First-principles data

β-Si3N4(0001) with 6.0 NH2 and 6.0 NH per nm², etch step (*N)2SnF2 + HF(g) → (*N)SnF3···*NH (HF adding across the Sn-N back bond; once the site has reacted with 1 HF; Sn in place of the reacting Si atom; the site also has a dative bond to *NH2), 1.50 nm² cell by r²SCAN+rVV10 -> length of the new Sn-F bond in the product 2.04 Å, length of the new N-H bond in the product 1.03 Å